{"compound": "Pt₂Pd₃Mn₂", "space_group": "C2/m, No. 12", "method": "r²SCAN", "average Bader volume per Mn atom [Å³]": 10.4, "average Bader volume per Pd atom [Å³]": 15.7, "average Bader volume per Pt atom [Å³]": 18.2}
{"compound": "C₁₂H₄F₆", "space_group": "C2/c, No. 15", "method": "r²SCAN+rVV10", "average Bader volume per C atom [Å³]": 9.3, "average Bader volume per H atom [Å³]": 6.0, "average Bader volume per F atom [Å³]": 14.5}